{"formula": "adsorbate-free Ta(110)", "case": "C atom (in C4F2; bonded to F and 2 C, and to Ta of the surface) of reacted hexafluorobutadiene (split into 4 × F (on Ta) and C4F2 (on Ta)), adsorption density 0.81 nm⁻²", "xc": "r²SCAN+rVV10", "remark": "other products may be lower", "d_C-F [Å]": 1.35, "d_min(C–C) [Å]": 1.39, "C-C bond length (max) [Å]": 1.44, "C–Ta(surf) bond length [Å]": 2.34, "Δz above the uppermost heavy atom of the adsorbate-free surface [Å]": 2.1}